r²SCAN predicts that bromargyrite (silver bromide) has an electronic contribution to the dielectric constant from r2SCAN of 5.27. Measurements on AgBr (Fm-3m) find an electronic permittivity of 4.6 (table mostly at 300 K).